DFT results

- MgSiF6 (P312): DD-r2SCANH offset of the lowest direct gap above the band gap computed with DD-r²SCANH 0.02 eV
- NbVNi2B2 (Pmn21): the learned potential PET-OMATPES, at its own relaxed structure and not DFT's MLIP equilibrium volume V0 10.27 A^3/atom, formation energy (MLIP relaxation, no DFT) -0.543 eV/atom, energy above hull after MLIP-only relaxation 67 meV atom⁻¹
- Sr2CuO2F2 (Cmce): r2SCAN meta-GGA theoretical smallest direct gap 1.37 eV
- LaIrTe (Pnma): r2SCAN meta-GGA average volume per atom 25 A^3/atom
- RuSi3P3 (Cm): r2SCAN meta-GGA net spin moment 0.0 μB/atom
- Ti3HgN (Cmcm): r2SCAN meta-GGA calculated density 8.09 g/cm3, cohesive energy (E_coh) 4.81 eV/atom, total density of states (TDOS) at EF 0.598 per eV per atom
- pyrolusite (MnO2), double counting: following, kelvin: 600: PBEsol+DMFT at 600 K with no U on the anions smaller of the magnetic-ion shares of the valence and conduction band edge states in DMFT, taken as 0 when no gap exists or a wide band sets it 56 %
- TlAgV2O6 (C2/c): HSE06 hybrid DFT theoretical electronic band gap 3.6 eV
- TlBa2TaO6 (Fm-3m), compare: mixture: BEEF-vdW against the same mixture BEEF-vdW decomposition energy ΔEd (compound minus competing-phase mixture) -8 meV atom⁻¹
- BaMn2GeAs (P4/mmm): r2SCAN meta-GGA average volume per atom 23 A^3/atom
- CrHfF6 (P-1): r2SCAN+U (remark: the magnetic order is undecided) maximum local magnetic moment 3.17 μB, magnetisation μ0M 0.00 T, energy advantage of parallel spin alignment over the best alternative arrangement 0.0 meV per magnetic atom
- BaS2O7 (Cc): HSE06 hybrid DFT theoretical electronic band gap 7.3 eV
- Be2NF (Ima2): DFT (PBE) average volume per atom 10 A^3/atom
- CsAuGa (P21/c): r2SCAN meta-GGA calculated density 5.65 g/cm3, decomposition energy (negative if stable) 231 meV atom⁻¹, cohesive energy (E_coh) 2.43 eV/atom
- BaGa2Se4 (Cccm): r2SCAN+rVV10 calculated density 4.91 g/cm3, decomposition energy (negative if stable) -29 meV atom⁻¹, cohesive energy (E_coh) 4.00 eV/atom; vs experiment: density 4.78 g/cm³ (SrAl2Se4 type, directly measured density)
- Se2Br2·H2O (P-1): r2SCAN+D4 average volume per atom 22 A^3/atom
- cubic RbMnF3, start: HSE06: DFT (HSE06) HSE06 starting-point band gap for G0W0 5.45 eV
- LaCo4B (P6/mmm), double counting: fixed, kelvin: 600: PBEsol+DMFT at 600 K with a fixed double counting smaller of the magnetic-ion shares of the valence and conduction band edge states in DMFT, taken as 0 when no gap exists or a wide band sets it 0.0 %
- RbTiO2 (I-42d): r2SCAN meta-GGA maximum local magnetic moment 0.61 μB, magnetisation μ0M 0.17 T, abs(P(EF)) 95 %, energy advantage of parallel spin alignment over the best alternative arrangement 5.3 meV per magnetic atom
- Li2Y2Co15 (P1): r2SCAN meta-GGA calculated density 7.37 g/cm3, decomposition energy (negative if stable) 51 meV atom⁻¹, cohesive energy (E_coh) 4.35 eV/atom, total density of states (TDOS) at EF 0.55 per eV per atom
- RaTaCl7 (P312): DFT (PBE) theoretical electronic band gap 2.0 eV
- NaTl4O2I (I4/mcm): r2SCAN+rVV10 E_form -0.7 eV/atom
- CsCl-type PbTe: r2SCAN+rVV10 net spin moment 0.0 μB/atom
- CsMnCl4 (P4/mmm): r2SCAN+U+rVV10 maximum local magnetic moment 3.86 μB, magnetisation μ0M 0.26 T, abs(P(EF)) 100 %, energy advantage of parallel spin alignment over the best alternative arrangement 6.8 meV per magnetic atom